substrate-free Hf0.5Zr0.5O2 film with a thickness of 8 cation layers, cut parallel to the (011) plane of the polar Pca21 crystal, bare slab strained biaxially to -1.5%, with c as the polar axis and Hf planes alternating with Zr planes by r²SCAN+rVV10 (remark: not checked against measurements) => in-plane normal stress of the equally strained bulk along the 5.17 Å lattice vector (positive in tension) -6.62 GPa, σ_22 for bulk material strained to match the film (axis 2 in-plane and perpendicular to the 5.17 Å cell edge, tension positive) -5.50 GPa, magnitude of σ_xy in the identically strained bulk (x along the 5.17 Å cell edge, y in-plane) 0.04 GPa